Computed values

Within RPA@r2SCAN, Zr₂GaC (R3̄m) is found to have a ΔEf of -0.82 eV/atom. Within mBEEF, TaW₂MoP₄ (P6̄m2) is found to have a ΔEf of -0.51 eV/atom. Cs4PdPtH4 (Cmmm) was studied in PBEsol, where its ΔEf equals -0.28 eV/atom. Within RPA@r2SCAN, NaScH₄ (Cmcm) is found to have a ΔEf of -0.22 eV/atom. Ti₃Mo₂Al (P4/mmm) was studied in TPSS, where its ΔEf equals -0.23 eV/atom. Mg₄HgSTe₄ (R3m) was studied in r2SCAN, where its ΔEf equals -0.96 eV/atom. Ba2LaSbO6 (Fm-3m) was studied in SCAN (remark: doubtful: it includes the strain energy of another functional's geometry), where its ΔEf equals -2.94 eV/atom. Within PBEsol, Au₂SrSnCl₆ (R3̄) is found to have a ΔEf of -1.01 eV/atom. PtIn4 (Pm-3m) was studied in r2SCAN, where its ΔEf equals -0.15 eV/atom. Ag₃BiSe₄ (P4̄3m) was studied in WC, where its ΔEf equals -0.03 eV/atom. BaAgN₂ (P4/mmm) was studied in r2SCAN, where its ΔEf equals 0.61 eV/atom. Within PET-OMAD-S (machine-learned potential), TaPt2Cu (I4/mmm) is found to have a ΔEf of -0.58 eV/atom.